DFT results

crystal, symmetry, case, functional, remark, result
MoGe, "P2_13, cubic", +1% biaxial strain in the (001) plane, MACE-MPA-0 (machine-learned potential), -, elastic strain energy 1.865 meV per atom; mean in-plane normal stress in the tension-positive convention 1.898 GPa
Co2Cu3Al2, "R3m, rhombohedral", -1% biaxial strain in the (0001) plane, PET-OMat-S (machine-learned potential), -, elastic strain energy 1.992 meV per atom; mean in-plane normal stress in the tension-positive convention -2.673 GPa
FeB2 (iron diboride), "P6/mmm, hexagonal", "+2.4% uniaxial strain along [0001], other dimensions held", GGA-PBEsol, doubtful, elastic strain energy 4.455 meV per atom
K2TaNbO6, "Pm, monoclinic", -0.75% biaxial strain in the (001) plane, PET-MAD-S 1.6 (machine-learned potential), -, elastic strain energy 0.978 meV per atom; mean in-plane normal stress in the tension-positive convention -1.648 GPa